Simulation summary

Formula, Space group, Case, Method, Result
Cu2MoSe4, I-42m, at 300 K, r2SCAN+rVV10, median heat-carrier speed in the most thermally conductive direction 1.6 km/s; median heat-carrier lifetime in the most thermally conductive direction 20 ps
AgRuTeO6, P-31c, at 600 K, r2SCAN, median heat-carrier speed in the most thermally conductive direction 2.2 km/s; median heat-carrier lifetime in the most thermally conductive direction 4.1 ps
Er3BeCrS7, P63, at 300 K, r2SCAN, median heat-carrier speed in the most thermally conductive direction 2.0 km/s; median heat-carrier lifetime in the most thermally conductive direction 10 ps
InSbSe, "Pm, no. 6", T = 600 K, r2SCAN+rVV10, median group velocity of heat-carrying phonons along the direction of lowest thermal conductivity 0.79 km/s; median phonon scattering time for heat-carrying modes in the direction of poorest heat conduction 17 ps
discandium carbide (Sc2C), "P-3m1, no. 164", T = 600 K, r2SCAN, median heat-carrier speed in the most thermally conductive direction 3.5 km/s; median heat-carrier lifetime in the most thermally conductive direction 5.1 ps
WMo3S8, P-6m2, at 300 K, r2SCAN+rVV10, median group velocity of heat-carrying phonons along the direction of lowest thermal conductivity 1.6 km/s; median phonon scattering time for heat-carrying modes in the direction of poorest heat conduction 100 ps
Na8UO6, "R-3, no. 148", T = 600 K, r2SCAN+rVV10, median heat-carrier speed in the most thermally conductive direction 2.3 km/s; median heat-carrier lifetime in the most thermally conductive direction 5.7 ps
AlSiTe3, "P-31m, no. 162", T = 600 K, r2SCAN+rVV10, median group velocity of heat-carrying phonons along the direction of lowest thermal conductivity 1.3 km/s; median phonon scattering time for heat-carrying modes in the direction of poorest heat conduction 25 ps
Dy(SeO3)Cl, "Pnma, no. 62", T = 300 K, r2SCAN, median group velocity of heat-carrying phonons along the direction of lowest thermal conductivity 1.5 km/s; median phonon scattering time for heat-carrying modes in the direction of poorest heat conduction 9.6 ps
YWN3, "Cmcm, no. 63", T = 300 K, r2SCAN, median group velocity of heat-carrying phonons along the direction of lowest thermal conductivity 2.2 km/s; median phonon scattering time for heat-carrying modes in the direction of poorest heat conduction 21 ps
In(TeO3)Cl, P21/c, at 300 K, r2SCAN+rVV10, median group velocity of heat-carrying phonons along the direction of lowest thermal conductivity 1.5 km/s; median phonon scattering time for heat-carrying modes in the direction of poorest heat conduction 35 ps
bismuth disulfide (BiS2), "C2/m, no. 12", T = 300 K, r2SCAN+rVV10, median group velocity of heat-carrying phonons along the direction of lowest thermal conductivity 0.92 km/s; median phonon scattering time for heat-carrying modes in the direction of poorest heat conduction 18 ps
Rb2In2As2O, "C2/m, no. 12", T = 300 K, r2SCAN+rVV10, median heat-carrier speed in the most thermally conductive direction 1.5 km/s; median heat-carrier lifetime in the most thermally conductive direction 14 ps
BaGa2Te4, "Cccm, no. 66", T = 300 K, r2SCAN+rVV10, median heat-carrier speed in the most thermally conductive direction 1.2 km/s; median heat-carrier lifetime in the most thermally conductive direction 17 ps
AgCrF6, "P-1, no. 2", T = 300 K, r2SCAN+U, median heat-carrier speed in the most thermally conductive direction 2.2 km/s; median heat-carrier lifetime in the most thermally conductive direction 5.8 ps
PdSnSe3, "C2/m, no. 12", T = 600 K, r2SCAN+rVV10, median group velocity of heat-carrying phonons along the direction of lowest thermal conductivity 0.77 km/s; median phonon scattering time for heat-carrying modes in the direction of poorest heat conduction 13 ps